According to r²SCAN + Kubo-Greenwood on PBEsol geometries, randomly distributed Al vacancies in AlCo [Pm-3m, No. 221] (defect site fraction 6.1/100 overall, 12% on Al sites, FM initial guess, static ions, mean over x, y and z) (remark: some moments ended antiparallel, which may not be the lowest order; not fully relaxed; this functional tends to overestimate metals' moments) has a residual resistivity of one spin channel alone (spin parallel to the starting moments) of 96 μΩ cm and a residual resistivity of one spin channel alone (spin antiparallel to the starting moments) of 140 μΩ cm.